Computed values

We ran PBEsol+SOC on tetragonal Zr2CoRh (space group P4/mmm) and found that its computed energy gap is 0.00 eV.
When tetragonal WB (space group I4_1/amd) (in the VB lattice) is calculated with rSCAN, the computed energy gap is 0.00 eV. As measured, unstrained WB (I41/amd) has a band gap of 0 eV (a metal, no gap).
When rhombohedral MgCd2ZnO4 (space group R3m) is calculated with PBEsol (remark: doubtful: the gap is so narrow that the bands may be crossed or inverted), the computed energy gap is 0.14 eV.
When rhombohedral Ba2AgSb (space group R3m) is calculated with HSE06, the computed energy gap is 0.91 eV.